First-principles data

amorphous InGaZnO4 (cooled at 270 K/ps), O atom (bonded to 2 In and 2 Ga; to 2 In, 1 Ga and 1 Zn without the defect; 3.94 Å from the defect) at an O vacancy holding one H (charge -1; as H on metal; the missing O was bonded to 1 In, 1 Ga and 1 Zn; nearest metals Zn at 1.6 Å, In at 2.0 Å, Ga at 2.5 Å, Zn at 3.1 Å and Zn at 3.5 Å)
functional: r2SCAN meta-GGA
remark: not checked against measurements; a learned potential made the glass; it may ionize in a larger cell; metals trap two of the electrons, and in HSE06 such forms are almost never as stable as charge +1; includes a lasting rearrangement of the glass; without the cell's charged background, about 0.2 eV higher per unit of positive charge; with the core hole its sign may differ
initial-state O 1s core-level shift (CLS) from the mean O binding energy in the defect-free film: 0.01 eV
ΔE_B(O 1s, initial state) with respect to the same site in the defect-free cell: 0.34 eV

a-In–Ga–Zn–O with cation ratio In:Ga:Zn = 3:1:2, O atom (bonded to 2 Ga and 2 Zn; 3.48 Å from the defect) at interstitial H (charge -1; as a hydroxyl; nearest metals Zn at 2.5 Å, Ga at 2.9 Å, In at 2.9 Å, Ga at 2.9 Å and In at 3.0 Å)
functional: r2SCAN meta-GGA
remark: not checked against measurements; a learned potential made the glass; it may ionize in a larger cell; metals trap two of the electrons, and in HSE06 such forms are almost never as stable as charge +1; without the cell's charged background, about 0.2 eV higher per unit of positive charge; with the core hole its sign may differ
initial-state O 1s core-level shift (CLS) from the mean O binding energy in the defect-free film: 1.33 eV
ΔE_B(O 1s, initial state) with respect to the same site in the defect-free cell: 0.72 eV

amorphous In-Ga-Zn oxide (In:Ga:Zn = 2:2:1), O atom (bonded to 1 In and 2 Ga; 3.56 Å from the defect) at interstitial H (charge -1; as H on metal; nearest metals Ga at 1.6 Å, Ga at 2.4 Å, Zn at 2.5 Å, Zn at 3.0 Å and In at 3.5 Å)
functional: r2SCAN meta-GGA
remark: not checked against measurements; a learned potential made the glass; usually not the lowest form at this charge; includes a lasting rearrangement of the glass; without the cell's charged background, about 0.2 eV higher per unit of positive charge; with the core hole its sign may differ
initial-state O 1s core-level shift (CLS) from the mean O binding energy in the defect-free film: 0.19 eV
ΔE_B(O 1s, initial state) with respect to the same site in the defect-free cell: 0.06 eV

amorphous In-Ga-Zn oxide (In:Ga:Zn = 2:1:1), O atom (bonded to 1 In and 2 Ga; 3.93 Å from the defect) at an O vacancy (charge 0; the missing O was bonded to 1 In, 1 Ga and 1 Zn; nearest metals Ga at 1.5 Å, In at 1.9 Å, Zn at 2.5 Å, Ga at 3.4 Å and Zn at 3.5 Å)
functional: r2SCAN meta-GGA
remark: not checked against measurements; a learned potential made the glass; with the core hole its sign may differ
initial-state O 1s core-level shift (CLS) from the mean O binding energy in the defect-free film: 0.07 eV
ΔE_B(O 1s, initial state) with respect to the same site in the defect-free cell: 0.00 eV

amorphous In-Ga-Zn oxide (In:Ga:Zn = 2:1:2), O atom (bonded to 1 Ga and 2 Zn; 2.77 Å from the defect) at an O vacancy (charge +2; the missing O was bonded to 2 In and 1 Zn; nearest metals In at 2.1 Å, In at 2.4 Å, Zn at 2.7 Å, Ga at 3.1 Å and Zn at 3.4 Å)
functional: r2SCAN meta-GGA
remark: not checked against measurements; a learned potential made the glass; without the cell's charged background, about 0.2 eV higher per unit of positive charge; with the core hole its sign may differ
initial-state O 1s core-level shift (CLS) from the mean O binding energy in the defect-free film: -0.03 eV
ΔE_B(O 1s, initial state) with respect to the same site in the defect-free cell: 0.37 eV

a-In–Ga–Zn–O with cation ratio In:Ga:Zn = 1:2:1, O atom (bonded to 4 Zn; 2.68 Å from the defect) at interstitial H (charge +1; as a hydroxyl; nearest metals Zn at 2.4 Å, Zn at 2.5 Å, Zn at 2.7 Å, Ga at 3.1 Å and Ga at 3.1 Å)
functional: r2SCAN meta-GGA
remark: not checked against measurements; a learned potential made the glass; without the cell's charged background, about 0.2 eV higher per unit of positive charge; with the core hole its sign may differ
initial-state O 1s core-level shift (CLS) from the mean O binding energy in the defect-free film: 0.19 eV
ΔE_B(O 1s, initial state) with respect to the same site in the defect-free cell: 0.08 eV

a-In-Zn-O (cation ratio In:Zn = 1:2), O atom (bonded to 4 Zn; to 2 In and 3 Zn without the defect; 3.82 Å from the defect) at an O vacancy holding one H (charge +1; as H on metal; the missing O was bonded to 4 In; nearest metals In at 1.9 Å, In at 2.2 Å, In at 2.5 Å, Zn at 2.9 Å and In at 2.9 Å)
functional: r2SCAN meta-GGA
remark: not checked against measurements; a learned potential made the glass; without the cell's charged background, about 0.2 eV higher per unit of positive charge; with the core hole its sign may differ
initial-state O 1s core-level shift (CLS) from the mean O binding energy in the defect-free film: 0.21 eV
ΔE_B(O 1s, initial state) with respect to the same site in the defect-free cell: -0.43 eV

a-In-Ga-O (cation ratio In:Ga = 3:1), O atom (bonded to 3 In and 1 Ga; 3.24 Å from the defect) at interstitial H (charge -1; as a hydroxyl; nearest metals In at 2.7 Å, In at 2.7 Å, In at 2.7 Å, In at 2.8 Å and In at 2.9 Å)
functional: r2SCAN meta-GGA
remark: not checked against measurements; a learned potential made the glass; it may ionize in a larger cell; metals trap two of the electrons, and in HSE06 such forms are almost never as stable as charge +1; without the cell's charged background, about 0.2 eV higher per unit of positive charge; with the core hole its sign may differ
initial-state O 1s core-level shift (CLS) from the mean O binding energy in the defect-free film: 0.27 eV
ΔE_B(O 1s, initial state) with respect to the same site in the defect-free cell: 0.12 eV

a-In–Ga–Zn–O with cation ratio In:Ga:Zn = 2:3:1, O atom (bonded to 1 In, 1 Ga and 1 Zn; to 1 In and 2 Ga without the defect; 2.58 Å from the defect) at interstitial H (charge -1; as H on metal; nearest metals Ga at 1.6 Å, Zn at 1.7 Å, Ga at 2.5 Å, Ga at 3.0 Å and In at 3.0 Å)
functional: r2SCAN meta-GGA
remark: not checked against measurements; a learned potential made the glass; usually not the lowest form at this charge; includes a lasting rearrangement of the glass; without the cell's charged background, about 0.2 eV higher per unit of positive charge; with the core hole its sign may differ
initial-state O 1s core-level shift (CLS) from the mean O binding energy in the defect-free film: -0.13 eV
ΔE_B(O 1s, initial state) with respect to the same site in the defect-free cell: 0.04 eV

a-In-Zn-O (cation ratio In:Zn = 1:3), O atom (neighbours Zn at 1.89 Å (which has 4 O), Zn at 1.94 Å (4 O), Zn at 1.98 Å (4 O), Zn at 2.08 Å (4 O)), sample 2, generated by quenching, no defect introduced
functional: r2SCAN meta-GGA
remark: not checked against measurements; a learned potential made the glass
initial-state O 1s core-level shift (CLS) from the mean O binding energy in the defect-free film: 0.41 eV

a-In–Ga–Zn–O with cation ratio In:Ga:Zn = 1:1:2, O atom (bonded to 1 In and 3 Zn; 3.20 Å from the defect) at interstitial H (charge -1; as a hydroxyl; nearest metals Zn at 2.3 Å, Zn at 2.3 Å, Ga at 2.5 Å, Ga at 2.8 Å and In at 3.0 Å)
functional: r2SCAN meta-GGA
remark: not checked against measurements; a learned potential made the glass; metals trap two of the electrons, and in HSE06 such forms are almost never as stable as charge +1; without the cell's charged background, about 0.2 eV higher per unit of positive charge; with the core hole its sign may differ
initial-state O 1s core-level shift (CLS) from the mean O binding energy in the defect-free film: -0.27 eV
ΔE_B(O 1s, initial state) with respect to the same site in the defect-free cell: -0.02 eV

a-In–Ga–Zn–O with cation ratio In:Ga:Zn = 3:1:1, O atom (bonded to 4 In; 3.18 Å from the defect) at an O vacancy (charge 0; the missing O was bonded to 3 In; nearest metals In at 1.7 Å, In at 1.8 Å, In at 2.2 Å, In at 3.2 Å and Ga at 3.6 Å)
functional: r2SCAN meta-GGA
remark: not checked against measurements; a learned potential made the glass; with the core hole its sign may differ
initial-state O 1s core-level shift (CLS) from the mean O binding energy in the defect-free film: -0.13 eV
ΔE_B(O 1s, initial state) with respect to the same site in the defect-free cell: -0.05 eV